Simulation summary

Crystal	Symmetry	Theory	Remark	Result
Si5C	Imm2, orthorhombic	r2SCAN	-	enthalpy of formation 0.12 eV/atom
Cs3TaSe2Po2	Fmm2, orthorhombic	mBEEF	-	mean atomic volume 49.0 Å3/atom
CaMg5P4	P-3m1	rSCAN	-	calculated E_gap 1.64 eV
SrCoCu2O4	P4/mmm, tetragonal	PBEsol	without LO-TO splitting	top zone-centre optical mode 591 1/cm